Computed values

[harmonic transition-state theory on r2SCAN+rVV10//rev-vdW-DF2] reaction Ir(EtCp)(chd)* → Ir(EtCp)* + chd* on Ir(211) precovered with 7.7 NH per nm², 1.82 nm² cell, chd: 1,3-cyclohexadiene (remark: the same calculation in rev-vdW-DF2 missed its lab check on clean surfaces' barriers; an adsorbate's ring lies on the surface, and has nearly left its metal; the barrier may be too high, as the path starts above the reactants' lowest state; may be too fast, as any rise to the separated fragments isn't counted): lg(k_fwd/s⁻¹) at 200 °C = 0.7, lg(k_fwd/s⁻¹) at 300 °C = 2.8, lg(k_fwd/s⁻¹) at 400 °C = 4.4
[harmonic transition-state theory on r2SCAN+rVV10//rev-vdW-DF2] reaction Ru(C6H6)(chd)* + O* → Ru(C6H6)* + cyclo[CH(O)CH2CH2CHCHCH]* on Ru(10-15) precovered with 5.9 O per nm², 1.69 nm² cell, chd: 1,3-cyclohexadiene (remark: the same calculation in rev-vdW-DF2 missed its lab check on clean surfaces' barriers; the layer rearranges into a higher form than its reference, and a lower one may exist; an adsorbate's ring lies on the surface, and has nearly left its metal; the barrier may be far too high, as the path may not begin at the reactant's lowest pose; the search may have missed a lower arrangement of the layer; the barrier may be too low, as DFT didn't follow the whole path; a lower path may have been missed; DFT didn't follow the whole path; may be too fast, as any rise to the separated fragments isn't counted): log10 of the forward rate coefficient in s⁻¹ per surface site at 200 °C, for unit coverages of the reactants = -8.3, log10 of the forward rate coefficient in s⁻¹ per surface site at 300 °C, for unit coverages of the reactants = -4.7, log10 of the forward rate coefficient in s⁻¹ per surface site at 400 °C, for unit coverages of the reactants = -2.1